Computed values

At the r²SCAN level, CaIn2F6 in C2/c, No. 15 shows an elastic modulus c44 of 22.9 GPa, an elastic modulus c55 of 29.8 GPa, an elastic modulus c66 of 26.0 GPa, an elastic modulus c15 of -10.4 GPa, an elastic modulus c25 of 2.1 GPa and an elastic modulus c35 of 7.4 GPa. At the r²SCAN level, Y2MoCrSi2C in Cm, No. 8 shows an elastic modulus c44 of 109 GPa, an elastic modulus c55 of 83.0 GPa, an elastic modulus c66 of 81.1 GPa, an elastic modulus c15 of 27.5 GPa, an elastic modulus c25 of -2.0 GPa and an elastic modulus c35 of -4.2 GPa. According to r2SCAN+rVV10, Ca3Ni in Cmcm has an elastic modulus c11 of 49.7 GPa, an elastic modulus c12 of 21.2 GPa, an elastic modulus c13 of 20.7 GPa, an elastic modulus c22 of 37.0 GPa, an elastic modulus c23 of 13.8 GPa and an elastic modulus c33 of 41.2 GPa. At the r²SCAN level, ordered CoGe0.5Si0.5 in P2_1, No. 4 shows an elastic modulus c46 of 5.0 GPa. According to r²SCAN, TlBS2 in R-3m has an elastic modulus c11 of 57.1 GPa, an elastic modulus c12 of 12.1 GPa, an elastic modulus c13 of 6.8 GPa, an elastic modulus c33 of 37.4 GPa, an elastic modulus c44 of 4.8 GPa and an elastic modulus c14 of -2.4 GPa. At the r²SCAN level, Mg2HfO4 in C2/m shows an elastic modulus c44 of 76.4 GPa, an elastic modulus c55 of 88.1 GPa, an elastic modulus c66 of 53.2 GPa, an elastic modulus c15 of 11.4 GPa, an elastic modulus c25 of 1.5 GPa and an elastic modulus c35 of 18.3 GPa. According to r2SCAN+U, Na3Ni(CO3)(PO4) in P21/m has an elastic modulus c44 of 5.4 GPa, an elastic modulus c55 of 43.5 GPa, an elastic modulus c66 of 30.4 GPa, an elastic modulus c15 of 8.1 GPa, an elastic modulus c25 of 4.6 GPa and an elastic modulus c35 of 0.9 GPa. According to r2SCAN+rVV10, Ba3InP3 in Cmce, No. 64 has an elastic modulus c44 of 20.6 GPa, an elastic modulus c55 of 14.5 GPa and an elastic modulus c66 of 14.2 GPa. At the r²SCAN level, PbSO3 in Pnma shows an elastic modulus c11 of 75.3 GPa, an elastic modulus c12 of 51.5 GPa, an elastic modulus c13 of 43.6 GPa, an elastic modulus c22 of 102 GPa, an elastic modulus c23 of 32.5 GPa and an elastic modulus c33 of 101 GPa. At the r2SCAN+rVV10 level, Ba2InGa2Sb4 in C2/m, No. 12 shows an elastic modulus c44 of 26.7 GPa, an elastic modulus c55 of 26.7 GPa, an elastic modulus c66 of 28.0 GPa, an elastic modulus c15 of 8.3 GPa, an elastic modulus c25 of -1.3 GPa and an elastic modulus c35 of 1.6 GPa. According to r2SCAN+rVV10, Sn5Te6 in C2/m has an elastic modulus c46 of 9.7 GPa. According to r²SCAN, Sr2Ni3CuAs4 in P-4m2, No. 115 has an elastic modulus c11 of 153 GPa, an elastic modulus c12 of 60.9 GPa, an elastic modulus c13 of 71.2 GPa, an elastic modulus c33 of 153 GPa, an elastic modulus c44 of 62.8 GPa and an elastic modulus c66 of 38.3 GPa.